Computed values

clean Cu(111), reaction HfCl4 → HfCl3* + Cl* at a full inhibitor layer of FC6H4NH2 (bound by FC6H4NH2 → C6H5NF* + ½ H2; 5.4 per nm²), less one molecule per cell,, at a gas pressure of 10 Pa, in a 1.48 nm² simulation cell | transition-state theory on r2SCAN+rVV10 (remark: not checked against measurements; the inhibitors move aside, over an unknown barrier; the product can fall back, so it assumes a further step that takes 1 s; the top may be a constrained point on the way into the layer; with estimated vibrations) | log10(r_net / s⁻¹) per site at 150 °C, competing reactions neglected: -15.2 | log10(r_net / s⁻¹) per site at 250 °C, competing reactions neglected: -14.6 | log10(r_net / s⁻¹) per site at 350 °C, competing reactions neglected: -14.2